[rev-vdW-DF2] the reaction Ir(C2H4)2(acac)(g) → Ir(s) + 13/4 C2H4(g) + 2 CO(g) + 1/2 CH4(g), acac: acetylacetonate (remark: this method missed its lab check, putting depositions too far uphill): electronic reaction energy ΔE_r = 2.64 eV, Gibbs reaction energy at 200 °C, all gases at 1 bar each = -1.31 eV, Gibbs reaction energy at 300 °C, all gases at 1 bar each = -2.05 eV, Gibbs reaction energy at 400 °C, all gases at 1 bar each = -2.78 eV
[RPBE//rev-vdW-DF2] reaction Sc(Me-amd)Cp2(g) + 2 SiHCl3(g) → ScSi(s) + SiCl4(g) + 5/2 CpH(g) + 1/4 C2H2(g) + HCN(g) + 5/4 H2(g) + 1/2 N2(g) + 2 HCl(g), Me-amd: N,N'-dimethylacetamidinate (remark: this method missed its lab check, putting depositions too far uphill): electronic reaction energy ΔE_r = 6.22 eV, Gibbs reaction energy at 200 °C, all gases at 1 bar each = 2.05 eV, Gibbs reaction energy at 300 °C, all gases at 1 bar each = 1.31 eV, Gibbs reaction energy at 400 °C, all gases at 1 bar each = 0.56 eV